[rev-vdW-DF2] the reaction RuO(chd)* → Ru(chd)* + O* on Ru(10-15) precovered with 11.8 O per nm², 1.35 nm² cell, chd: 1,3-cyclohexadiene (remark: this method missed its lab check on clean surfaces' barriers; the layer rearranges into a higher form than its reference, and a lower one may exist; an adsorbed state may be short-lived; the search may have missed a lower arrangement of the layer): activation energy from the adsorbed reactant = 0.10 eV
[TASK] carbon interstitial (C_i) in the vicinity of the SiO2–4H-SiC(11-20) interface, 0.7 Å into the 4H-SiC from interface 2, bonded to 1 C + 3 Si at charge +2, bonded to 1 C + 3 Si at charge -2 (remark: one site in one model; not converged with the cell's size; its depth differs with its charge; the same calculation in HSE06 missed its lab check): thermodynamic charge-state transition energy (+2/+1) measured from the valence band top of 4H-SiC = 0.02 eV
[RPBE on r²SCAN geometries] NTa (space group P-62m, No. 189), tungsten diffusion by exchange with a vacancy, on Ta's site, paired with a vacancy of Ta (remark: the same calculation in r2SCAN missed its lab check; may not be converged with the cell's size; a lower path may be missing): extrinsic diffusion activation energy (fixed vacancy concentration) = 3.81 eV
[r2SCAN meta-GGA] Si2Ti (space group Fddd, No. 70), freestanding 0.62-nm-thick (010)-oriented thin film, with a the shortest axis and c the longest, 9 atomic layers, both faces Si-terminated and cut 0.72 Å above the next Ti layer, with 4.9 F atoms/nm² adsorbed in an ordered layer on the top face: DOS at EF per conductor atom = 0.286 states/(eV atom)
[PBEsol ΔSCF on r²SCAN+rVV10 geometries] bare GaN (10-10) substrate, surface Ga atom (bonded to 3 N, and to C of the adsorbate; 0.1 Å above the adsorbate-free surface's top heavy atom; one of 2 alike) beside reacted AlMe3 (split into CH3Al (on Ga and N) and 2 × CH3 (on Ga)), coverage 1.01 per nm² (remark: its lab check passed, but had no case like this; its calibration, in a metal, may not carry over; other products may be lower): Ga 2p3/2 core ionization energy (relative to the vacuum level of the surface with no adsorbate, calibrated using one experimental peak) = 1121.52 eV
[r²SCAN+rVV10] amorphous Si3N4 with NH2 and NH surface densities of 4.3 and 4.3 nm⁻², respectively, Ru atom (in a molecule with no bond to the surface; bonded to 10 C) of intact adsorbed Ru(EtCp)2, coverage 0.86 per nm² (remark: one small patch, and a learned potential made the glass; the surface is metastable, as it has a lower form): shortest Ru–C bond length = 2.17 angstrom, largest bonded Ru–C distance = 2.21 angstrom, z coordinate relative to the highest non-hydrogen atom of the slab without adsorbate = 2.6 angstrom
[DD-PBE0 on HSE06 geometries] AlN, (V(Al) + Ga(Al)) complex, charge -1, spin 1, about C1 symmetry, nucleus: Al with 4 N at 1.86 to 1.89 Å, 1.89 Å from the atom with the most spin (remark: the isotropic part lacks core polarization): ²⁷Al Fermi contact coupling A_iso = -12.6 MHz, ²⁷Al anisotropic hyperfine constant b (A∥ = a + 2b) = 0.67 MHz
[r2SCAN meta-GGA] amorphous indium-gallium oxide (1:2 In:Ga), In atom (with a share of the trapped electrons; neighbours O at 2.09, 2.22, 2.28 and 2.32 Å; nearest metal In at 2.69 Å; 5.01 Å from the defect) at interstitial H (charge -1; as a hydroxyl; nearest metals Ga at 2.4 Å, Ga at 2.6 Å, In at 2.7 Å, Ga at 2.9 Å and In at 2.9 Å) (remark: not checked against measurements; a learned potential made the glass; metals trap two of the electrons, and in HSE06 such forms are almost never as stable as charge +1; includes a lasting rearrangement of the glass; without the cell's charged background, about 0.2 eV higher per unit of positive charge; with the core hole its sign may differ): initial-state In 1s core-level shift (CLS) from the mean In binding energy in the defect-free film = 0.24 eV, In 1s binding energy shift in the initial-state approximation, relative to the same atom without the defect = 0.23 eV
[r²SCAN + T-matrix and Boltzmann transport] monoclinic Ga2O3, Pb(Ga), octahedral Ga site, charge +1, no free-carrier scattering, 1e20 defects/cm³, 300 K, relaxation-time approximation (remark: this method missed its lab check on dopants that give free carriers; the defect's scattering is probably a little low): 50% accumulation frequency of the lattice thermal conductivity = 2.0 THz, Λph at 50% cumulative κph = 52 nm
[r²SCAN on r²SCAN+rVV10 geometries] uncovered (111) face of aluminum, adsorbed product of the step OMe* → H2C=O* + H* (earlier: OMe is adsorbed alone), coverage 0.91 per nm² (remark: the product may have lower forms): work function of the adsorbate-covered surface = 3.91 eV
[LAK on r²SCAN geometries] amorphous phase of In-Ga-Zn-O with 5:1:6 cation stoichiometry, Zn atom (bonded to 4 O at 1.94 to 2.17 Å), defect-free, quenched sample 7 (remark: such values missed their lab check; a learned potential made the glass; the sign means little, as η is near 1): electric quadrupole interaction constant C_Q(⁶⁷Zn) = 25.5 MHz
[G0W0@ωB97X-D3(BJ)//ωB97X-D3(BJ)] gaseous SnF2Br2, name: dibromodifluorotin: vertical ionization energy from occupied level 1 (counted from the HOMO, degenerate levels as one) = 11.9 eV
[HISS] V_O–Cl complex near the a-La2O3/a-SiO2 interface, 0.5 Å into the amorphous La2O3 from interface 1 (remark: one site in one model; includes a wider rearrangement of the stack; its depth differs with its charge; the same calculation in HSE06 missed its lab check): ε(+1/-1) − E_VBM, a-La2O3 = 3.71 eV
[LC-ωPBE-D3(BJ)/SMD//B3LYP-D4] aqueous oxidation of the Si-Sb bond of SiH2(OH)-SbH2 (a cluster model of antimony-doped silicon) by H2O2 with HF, 3 further explicit waters, etchant at 1 mol/L, its parts already together, one-step oxidation (remark: this method missed its lab check; the change with temperature is unreliable): base-10 logarithm of the per-bond Eyring rate in s⁻¹ at 80 °C and a pre-associated etchant concentration of 1 mol L⁻¹ = -4.0
[HSE06 on r²SCAN geometries] an extra Ni atom in amorphous InGaZnO4, Fermi level at mid-gap (remark: not checked against measurements; a learned potential made the glass): equilibrium charge state = 2 e
[transition-state theory on r²SCAN+rVV10] single adatom of Co on Cu(100) with one quarter of its top-layer sites taken by Zn (remark: not checked against measurements; the added element's arrangement is assumed): jump rate per path along the easiest diffusion direction at 25 °C = 25 s⁻¹, jump rate per path along the easiest diffusion direction at 100 °C = 4300 s⁻¹, jump rate per path along the easiest diffusion direction at 250 °C = 1.6e+06 s⁻¹, jump rate per path along the easiest diffusion direction at 400 °C = 4.2e+07 s⁻¹
[r2SCAN meta-GGA] Zn2SnO4 (space group P4122), Ti on Sn's site (remark: this charge state isn't settled): nearest-neighbor Ti-O distance (charge state +1) = 1.84 angstrom, magnitude of the Ti displacement from its lattice site for defect charge +1 = 0.16 angstrom
[r2SCAN meta-GGA] BaTiO3 (space group P4mm), tetragonal perovskite structure: QTAIM atomic charge of Ti surrounded by 6 O = 2.28 e
[RPBE//r²SCAN+rVV10] clean Si(111)-2×2 with adatoms, reaction PH2C(CH3)3(g) → PHC(CH3)3* + H* (dissociative adsorption; PHC(CH3)3 goes to the Si rest atom and H to the Si adatom) at an adatom and the nearest rest atom (bare Si and bare Si), 1.54 nm² cell (remark: r2SCAN+rVV10 missed its lab check on barriers; the path was followed in a higher electronic state): apparent barrier referenced to separated reactants = 0.07 eV, reverse barrier = 1.16 eV
[DFT-LDA] polar o-HfO2 co-doped on the cation sublattice with Sr (3.12%) and Ta (6.25%), stress-free, one quasi-random Hf29Ta2SrO64 cell, uniform polarization reversal with the polar and spacer layers swapping roles (remark: not checked against measurements): relative energy of the reversed state (initial state = 0, dopants not redistributed) = 0.1 meV per formula unit, c-axis spontaneous polarization, half the polarization change on switching = 56.7 μC/cm2
[r²SCAN+rVV10] sphalerite-structure AlN:(Li,Hf) with 8.33 at.% Li and 16.7 at.% Hf relative to all cations, stress-free, one quasi-random Al36Hf8Li4N48 cell: effective CN of N = 3.8, average first-shell bond length of N = 1.925 angstrom
[DD-r²SCAN] antiferrodistortive O3SrTi, V(Ti), net spin 1 μB at charge -1 and 0 μB at charge -2, in a metastable form at charge -2 (remark: one charge is never the lowest (negative U); depends on the cell's size; may include a distortion of the host itself; such barriers missed their lab check, and real ones can be far lower): classical electron capture barrier at charge -1 from the configuration coordinate diagram = 0.01 eV, non-radiative electron-capture barrier by Marcus theory, starting from charge state -1 = 0.01 eV, ΔEb for h⁺ capture (Marcus), initial charge state -2 = 0.04 eV
[r²SCAN+rVV10] amorphous GeS2, reaction S-S + H2 → S-H + H-S of one molecule with one S-S bond, at the bond with the lowest transition state found (remark: barely checked against measurements; a learned potential made the glass; probably about 0.2 eV too low, to judge by coupled cluster on molecules): barrier height from the molecule's lowest-energy configuration adjacent to the bond = 2.11 eV
[rev-vdW-DF2] dissociation of adsorbed Mo((CH3)3CN)2(N(CH3)2)2 into Mo((CH3)3CN)(N(CH3)2)2 and (CH3)3CN, both adsorbed, on molybdenum (321) precovered by 5.4 Al atoms per square nanometre, 1.67 nm² cell: TS Mo···N distance (bond cleavage) = 2.30 angstrom, modulus of the imaginary harmonic frequency of the transition structure on a rigid slab = 25 cm^-1, net QTAIM charge on the adsorbate in the transition state = -2.16 e, ZPE(TS) − ZPE(reactant state) = -0.13 eV
[r2SCAN meta-GGA] zircon-type HfO4Si, (Si(Hf) + N(O)) complex, charge +3, atom: O with 1 N at 1.46 Å, 1 Si at 1.74 Å and 1 Hf at 2.28 Å, 1.5 Å from the defect: ground-state Bader charge of O = -1.03 e, defect-induced change in the Bader charge on oxygen = 0.45 e
[HSE06 on r²SCAN geometries] amorphous Ga-Zn oxide (Ga:Zn = 1:5), O atom (bonded to 1 Ga and 3 Zn; 3.94 Å from the defect) at interstitial H (charge -1; as a hydroxyl; nearest metals Zn at 2.5 Å, Zn at 2.5 Å, Zn at 2.8 Å, Zn at 2.9 Å and Ga at 3.0 Å) (remark: such values missed their lab check; a learned potential made the glass; metals trap two of the electrons, and in HSE06 such forms are almost never as stable as charge +1; includes a lasting rearrangement of the glass): ¹⁷O C_Q = 2.50 MHz
[transition-state theory on HSE06-D3(BJ)//r²SCAN+rVV10 with a ωB97M-V cluster correction] otherwise hydrogen-terminated 4H-SiC(11-20) surface, reaction GeH4(g) → GeH3* + H* (dissociative adsorption; GeH3 goes to the C atom and H to the Si atom) at two bonded surface atoms (bare Si and bare C), 1.07 nm² cell (remark: r2SCAN+rVV10 missed its lab check on barriers): log10 of the gas-surface reaction rate per available site (s⁻¹) at a reactant partial pressure of 1 Torr and 1100 °C = 3.0, log10 of the gas-surface reaction rate per available site (s⁻¹) at a reactant partial pressure of 1 Torr and 1350 °C = 3.1, log10 of the gas-surface reaction rate per available site (s⁻¹) at a reactant partial pressure of 1 Torr and 1600 °C = 3.1, base-10 log of the elementary-step rate constant, in s⁻¹, from the adsorbed initial state at 1100 °C = 10.4
[r2SCAN meta-GGA] Si diffusion along the Σ5 (001) twist grain boundary in fcc Rh (remark: this method missed its lab check): substitutional Si energy relative to the most stable Si site there = 0.00 eV, substitutional silicon–rhodium vacancy pair energy relative to the most stable silicon state there = 1.09 eV, excess energy of interstitial or interstitialcy Si over the most favorable Si state there = 0.48 eV
[HSE06 hybrid DFT] C_O with added H near the a-HfO2/a-InGaZn4O7 interface, 0.2 Å into the amorphous HfO2 from interface 1 (remark: one site in one model; a metastable level; the glass itself may hold the carrier; the passivant doesn't stay bonded at the defect; includes a wider rearrangement of the stack; this method missed its lab check): ε(+4/+3) − E_VBM, a-InGaZn4O7 = 2.34 eV, ε(+2/+1) − E_VBM, a-InGaZn4O7 = 2.39 eV
[ωB97X-D3(BJ)] activated complex of the bimolecular gas-phase abstraction in which NiCl2 and GeH3 react to form NiCl and GeH3Cl, doublet path, step 1 of 2: imag. freq. (abs. value) = 66 cm^-1, Ni–Ge distance for the extra bond between the two reactants = 2.37 angstrom, Ni–Ge Mayer BO (additional inter-reactant bond) = 0.57, Hirshfeld fragment charge (first reactant) = -0.24 e, net spin population (α − β) on the first reactant moiety = 1.09
[r2SCAN meta-GGA] polar Pca2₁ phase of ZrO2 with 6.25 cat.% Mg and compensating vacancies on 3.12% of O sites, clamped to the polar phase's (001) plane at +2% biaxial strain, in its own lowest orientation, one quasi-random Zr30Mg2O62 cell (remark: not checked against measurements): total energy difference with respect to the Pca2_1 ferroelectric film = -15.3 meV per formula unit
[r2SCAN meta-GGA] amorphous indium-zinc oxide (1:5 In:Zn), In atom (neighbours O at 2.07, 2.08, 2.13, 2.14 and 2.18 Å; nearest metal Zn at 2.82 Å; 5.03 Å from the defect) at an O vacancy holding one H (charge 0; as H on metal; the missing O was bonded to 2 In and 1 Zn; nearest metals Zn at 2.0 Å, In at 2.1 Å, In at 2.6 Å, Zn at 2.8 Å and Zn at 3.0 Å) (remark: a learned potential made the glass; it may ionize in a larger cell; this form is never the stable one in HSE06): integrated s spin density within the atom's PAW sphere = 0.003 electrons, p-projected spin density integrated over the atomic PAW sphere = 0.003 electrons, l = 2 spin population in the atom's PAW augmentation sphere = 0.001 electrons